DFT results

| Crystal | Symmetry | Case | Theory | Result |
|---|---|---|---|---|
| CoRh2Se4 | C2/m | - | PBEsol | formation energy per atom -0.4 eV/atom |
| In5AlP2As4 | P4mm | uniaxial strain ∥ [110]: +1% | PBEsol | mean atomic volume 21 Å3/atom |
| Pb2HgZn2Te5 | R3m | in the Cd2HgZn2Te5 lattice | HSE06 | calculated direct band gap 1.229 eV |
| Ag2IrI6 | R-3 | - | rVV10 | N(E) within ~0.2 eV of EF 0.955 states/eV per atom; Hill shear modulus 8.72 GPa; modulus of elasticity (Hill average) 23.47 GPa; C11 47.52 GPa; C12 25.86 GPa; C13 16.37 GPa |